1. SnNiPa (space group F-43m): r²SCAN volumetric mass density 10.35 g/cc, formation energy with respect to competing phases 21 meV per atom, cohesive energy E<sub>c</sub> 5.23 eV per atom, N(E<sub>F</sub>) 0.64 per eV per atom
2. NiCaN (space group P4<sub>2</sub>/mmc): r2SCAN+rVV10 volumetric mass density 4.32 g/cc, cohesive energy E<sub>c</sub> 4.76 eV per atom
3. Th2Tc3Ga (space group R-3m, rhombohedral): GGA-PBEsol volumetric mass density 12.23 g/cc, N(E<sub>F</sub>) 0.79 per eV per atom
4. HgIn2S2 (space group P-3m1): r2SCAN+rVV10 volumetric mass density 5.94 g/cc, cohesive energy E<sub>c</sub> 2.96 eV per atom
5. Hg<sub>3</sub>Sr (space group P6<sub>3</sub>/mmc): r²SCAN volumetric mass density 10.51 g/cc, cohesive energy E<sub>c</sub> 1.26 eV per atom, N(E<sub>F</sub>) 0.52 per eV per atom
6. Li2CaSi (space group Pmmn): r²SCAN volumetric mass density 1.64 g/cc, formation energy with respect to competing phases -34 meV per atom, cohesive energy E<sub>c</sub> 2.86 eV per atom, N(E<sub>F</sub>) 0.11 per eV per atom
7. BaZnSn (space group P63/mmc): r²SCAN volumetric mass density 5.61 g/cc, formation energy with respect to competing phases -22 meV per atom, cohesive energy E<sub>c</sub> 2.89 eV per atom, N(E<sub>F</sub>) 0.16 per eV per atom
8. K2PbSnO3 (space group R3m): r²SCAN volumetric mass density 4.88 g/cc, formation energy with respect to competing phases 43 meV per atom, cohesive energy E<sub>c</sub> 3.81 eV per atom
9. BeMg<sub>4</sub>Si<sub>10</sub>O<sub>25</sub> (space group Cc): r²SCAN volumetric mass density 2.44 g/cc, formation energy with respect to competing phases 40 meV per atom, cohesive energy E<sub>c</sub> 6.21 eV per atom
10. Al<sub>5</sub>Li<sub>3</sub> (space group Cmmm): r²SCAN volumetric mass density 2.01 g/cc, formation energy with respect to competing phases 50 meV per atom, cohesive energy E<sub>c</sub> 2.93 eV per atom, N(E<sub>F</sub>) 0.30 per eV per atom
11. TlLiC<sub>4</sub> (space group Immm): r2SCAN+rVV10 volumetric mass density 5.02 g/cc, formation energy with respect to competing phases 111 meV per atom, cohesive energy E<sub>c</sub> 5.77 eV per atom, N(E<sub>F</sub>) 0.25 per eV per atom
12. Cs2TeSeS (space group Cm, monoclinic): r2SCAN+rVV10 volumetric mass density 4.62 g/cc, formation energy with respect to competing phases 27 meV per atom, cohesive energy E<sub>c</sub> 2.98 eV per atom